Task: estimate the PET-MAD-S 1.6 (machine-learned potential) result for the (11-20) facet of Hf4C2SbAs (P-6m2, #187) (6.7 Å film).
Answer: surface energy 2.24 J/m²

Task: estimate the r²SCAN+SOC result for the (11-20) facet of BaAgP (P63/mmc, #194) (8.9 Å film).
Answer: surface energy 0.80 J/m²

Task: estimate the HSE06 hybrid DFT result for IrCoGeO6 (P-31m, #162).
Answer: calculated band gap 0.00 eV

Q: What does HSE06 hybrid DFT give for Pb_{Mn} in YMn3Al4O12 (Im-3, #204) (1 in 6) (remark: not the ground state)?
A: The largest spin moment on one atom is 3.849 μB.